| Formula | Space group | System | Functional | Formation energy per atom [eV atom⁻¹] | experimental value |
|---|---|---|---|---|---|
| YCoC2 | Amm2 | - | r2SCAN meta-GGA | -0.38 | - |
| La2BiS5 | No. 55 | - | r²SCAN+rVV10 | -1.71 | - |
| Fe4AlGeSi3 | P4mm | - | r2SCAN meta-GGA | -0.20 | - |
| BaZrWN4 | No. 4 | - | r2SCAN meta-GGA | -1.16 | - |
| Ru2OBr2Cl4 | No. 8 | - | r²SCAN+rVV10 | -0.74 | - |
| Cu9Ta10F60 | I4/m | - | r²SCAN+U | -2.97 | - |
| Hf4Mn5NiSi2 | No. 38 | - | r2SCAN meta-GGA | -0.46 | - |
| Mn2ZnAl3 | No. 51 | - | r2SCAN meta-GGA | -0.17 | - |
| VTe2 | No. 12 | - | r²SCAN+rVV10 | -0.45 | - |
| MnFeSe2 | No. 122 | - | HSE06 hybrid DFT | -0.87 | - |
| HfWO4 | P21/c | - | r2SCAN meta-GGA | -2.93 | - |
| Ca3O2 | Cmcm | - | r2SCAN meta-GGA | -2.54 | - |
| Sc5C3As | No. 12 | - | r2SCAN meta-GGA | -0.82 | - |
| Na3Os2Sb5 | No. 166 | - | r2SCAN meta-GGA | -0.06 | - |
| HfCrSn2 | No. 55 | nonmagnetic calculation | r2SCAN meta-GGA | 0.01 | - |
| Sr3BiO5 | No. 6 | - | r2SCAN meta-GGA | -2.41 | - |
| Ca3Zn2S5 | No. 62 | - | r2SCAN meta-GGA | -1.82 | - |
| Na6Cd2O2(O2)3 | R3m | - | r2SCAN meta-GGA | -1.17 | - |
| CrAl3 | No. 139 | - | r2SCAN meta-GGA | -0.20 | CrAl3 (phase not stated): formation enthalpy -12 kcal/mol, or -0.13 eV/atom (298 K) |
| Ru2VO4F2 | No. 12 | - | r²SCAN+U | -1.63 | - |
| Ga2ZrO3 | No. 7 | - | r2SCAN meta-GGA | -2.42 | - |
| BaGa4C5 | No. 63 | - | r²SCAN+rVV10 | 0.04 | - |
| Sr2HI2 | No. 115 | - | rev-vdW-DF2 | -1.22 | - |
| CuInO3 | No. 62 | - | HSE06 hybrid DFT | -0.90 | - |
| Co5SiB2 | No. 140 | - | r2SCAN meta-GGA | -0.25 | - |
| TiFeCoSi | No. 216 | - | r2SCAN meta-GGA | -0.57 | - |
| LaYSiS5 | No. 14 | - | r²SCAN+rVV10 | -1.84 | - |
| TiSb2 | No. 140 | - | r2SCAN meta-GGA | -0.42 | - |
| PdRuMoO6 | P1 | - | r2SCAN meta-GGA | -1.39 | - |
| Hf7Si | No. 69 | - | r2SCAN meta-GGA | -0.25 | - |
| AlB3C3 | No. 14 | - | r2SCAN meta-GGA | -0.07 | - |
| BaSrYNbO6 | P42/n | - | r2SCAN meta-GGA | -3.38 | - |